Al3 Co1 Ti2 (No. 194) | SOGGA | density of states within about 0.4 eV of the Fermi energy 0.966 states/eV per atom | spin polarization ratio near the Fermi energy 2.23 % | maximum spin magnetic moment on a single atom 0.465 μB
Pt2 Rh1 Zn1 (No. 65), neutral zinc on the platinum site, vs. pure elements, 32 atoms/cell | GGA-PBEsol | defect formation energy -0.07 eV
BaIn2Ir4Sn4 (I-42m), (100) surface, 10.6 Å film | optPBE-vdW (remark: doubtful: it includes the strain energy of another functional's geometry) | specific surface energy 1.55 J m-2
(001)-oriented Al1 Se8 W4 surface (No. 216), film 15.2 angstroms in thickness | GGA-PBEsol | specific surface energy 0.44 J m-2
(110)-oriented ordered Sn0.25Ge0.75 surface (No. 25), 10.6 Å layer with hydrogen surface passivation | r²SCAN | film thickness t between the outermost non-hydrogen atom centers 9.451 Å | shortest distance between non-H atoms 2.432 Å
O3 W1 (No. 113), germanium replacing tungsten, 1-in-8 replacement | r²SCAN | M_tot per cell 2 μB | maximum spin magnetic moment on a single atom 0.822 μB
LiNbO3-type ZnSnO3, ruthenium replacing zinc, 1-in-8 replacement | GGA-PBEsol | energy of substitution 3.03 eV
Au2Cu3 (R-3m), (0001) surface, 3.6 Å film | GGA-PBEsol | specific surface energy 1.50 J m-2 [measured: Cu0.6Au0.4 (alloy): mean surface energy 0.93 J/m² (1123 K)]